DFT results

At the r²SCAN+U level, FeF<sub>4</sub> (iron tetrafluoride) (No. 148) shows a volume of 15.0 Å³ per atom.

At the r2SCAN meta-GGA level, Cu<sub>2</sub>FeS<sub>2</sub>Cl (No. 119) shows a density of 4.22 g/cm³, an energy above competing phases of 4 meV/atom and a cohesive energy of 3.84 eV/atom.

According to DFT (PBEsol), MgB<sub>2</sub>C<sub>2</sub> (No. 58) has a volume of 9.2 Å³ per atom.

According to HSE06 hybrid DFT, PbB<sub>2</sub>O<sub>3</sub>F<sub>2</sub> (No. 143) has a theoretical band gap of 6.87 eV.